First-principles data

Q: What does MACE-MPA-0 (machine-learned potential) give for the (010) surface of K2AuAgO4 in Amm2 (6.4 Å film)?
A: The surface energy γ is 0.2 J/m².

Task: estimate the PBEsol result for a (001)-oriented CuAu8 surface in I4/mmm, No. 139 (5.9 Å film).
Answer: surface energy γ 1.3 J/m²

Task: estimate the r2SCAN result for the (10-10) surface of kotulskite (PdTe) in P63/mmc (7.2 Å film).
Answer: surface energy γ 0.4 J/m²

Task: estimate the PBEsol result for the (110) surface of MgScRhPd in F-43m (6.7 Å film).
Answer: surface energy γ 1.5 J/m²

Q: What does HSE06 give for the (11-20) surface of CdAlAsSe in R3m (4.1 Å film)?
A: The surface energy γ is 0.4 J/m².

Q: What does WC give for a (110)-oriented Ag5Ti2 surface in I4/mmm, No. 139 (6.1 Å film) (remark: doubtful: it includes the strain energy of another functional's geometry)?
A: The surface energy γ is 1.6 J/m².

Q: What does HSE06 give for a (010)-oriented AlGa3BAs5 surface in Cm, No. 8 (3.9 Å film)?
A: The surface energy γ is 0.5 J/m².

Q: What does HSE06 give for a (10-10)-oriented Na6OTe2 surface in P-3m1, No. 164 (17.6 Å film)?
A: The surface energy γ is 0.4 J/m².

Task: estimate the HSE06 result for a (110)-oriented ordered W0.625Mo0.375 surface in P4/mmm, No. 123 (6.7 Å film) (remark: doubtful: it includes the strain energy of another functional's geometry).
Answer: surface energy γ 3.7 J/m²

Q: What does PBEsol give for a (110)-oriented Pt2YMg surface in P4/mmm, No. 123 (4.9 Å film)?
A: The surface energy γ is 1.2 J/m².

Q: What does rev-vdW-DF2 give for a (010)-oriented Pd3HfSc2Ge3 surface in Amm2, No. 38 (5.8 Å film) (remark: doubtful: it includes the strain energy of another functional's geometry)?
A: The surface energy γ is 1.9 J/m².

Q: What does r2SCAN give for a (100)-oriented MnMg4STe4 surface in I-4, No. 82 (9.8 Å film) (remark: doubtful: it includes the strain energy of another functional's geometry)?
A: The surface energy γ is 0.7 J/m².

Q: What does LDA give for a (11-20)-oriented Al2Sr surface in P6/mmm, No. 191 (9.3 Å film) (remark: doubtful: it includes the strain energy of another functional's geometry)?
A: The surface energy γ is 1.1 J/m².

Task: estimate the PET-OMAD-S (machine-learned potential) result for a (001)-oriented Ga6Ir4Y surface in I-42m, No. 121 (9.2 Å film).
Answer: surface energy γ 1.9 J/m²

Q: What does vdW-DF3-opt2 give for the (100) surface of GaSb in I-4m2 (13.6 Å film) (remark: doubtful: it includes the strain energy of another functional's geometry)?
A: The surface energy γ is 0.6 J/m².

Q: What does LDA give for a (110)-oriented Al7Ti3 surface in C2/m, No. 12 (7.5 Å film) (remark: doubtful: it includes the strain energy of another functional's geometry)?
A: The surface energy γ is 2.0 J/m².